Computed values

r²SCAN predicts that ScMg2Ni [I4/mmm] has a C_abs/V of a small sphere in water (400–700 nm) of 22 μm²/μm³ and a C_abs/V of a small sphere in water (700–1350 nm) of 6.8 μm²/μm³. r²SCAN predicts that Ba₂HfSnO₆ [No. 225] has a zz component of the Ba electric-field-gradient tensor in its principal axis system of 0.00 ×10²¹ V/m², a zz component of the Hf electric-field-gradient tensor in its principal axis system of 0.00 ×10²¹ V/m², a zz component of the Sn electric-field-gradient tensor in its principal axis system of 0.00 ×10²¹ V/m², a zz component of the O electric-field-gradient tensor in its principal axis system of 5.25 ×10²¹ V/m², an O-site field-gradient asymmetry parameter of 0.00 and a magnitude of CQ(O) of 3.25 MHz. r2SCAN+rVV10 gives Sn₄BiSb₂ [No. 166] a formation energy from the elements of 0.03 eV/atom. r2SCAN shifted to the HSE06 gap predicts that PbAlIO₆ [No. 149] has an E_onset (direct absorption, α = 1/μm) of 3.57 eV, a calculated absorption onset relative to the band gap of 0.22 eV, an E_onset (direct absorption, α = 10/μm) of 4.19 eV, a direct optical absorption coefficient α at λ = 589 nm of 0.00 per μm and a maximum theoretical PV efficiency for a 0.5-micrometer-thick absorber (direct absorption only) of 0.9 %. r²SCAN gives LaNi₃PtB [No. 191] a La 5d PDOS at EF (states/eV/La atom) of 0.37, a La 4f PDOS at EF (states/eV/La atom) of 0.041, a Ni 3d PDOS at EF (states/eV/Ni atom) of 0.37, a Pt 5d PDOS at EF (states/eV/Pt atom) of 0.20 and a B 2p PDOS at EF (states/eV/B atom) of 0.24. r²SCAN gives NbNi₄In [No. 63] a C_abs/V of a small sphere in water (400–700 nm) of 8.9 μm²/μm³ and a C_abs/V of a small sphere in water (700–1350 nm) of 2.9 μm²/μm³. r2SCAN+U+rVV10 predicts that (VO)₂(SeO₃)₂·5H₂O [No. 15] has a magnetic moment per atom of 0.00 μB per atom. r²SCAN gives CsOsTaO₆ [No. 74] a formation energy from the elements of -2.11 eV/atom.